Computed values

crystal; symmetry; case; method; lowest optical-branch frequency at the BZ center (negative for an imaginary mode) [cm-1]
Pt3HfS8; P-3m1, No. 164; +3% equibiaxial strain in (0001); r²SCAN+D3(BJ); 22.43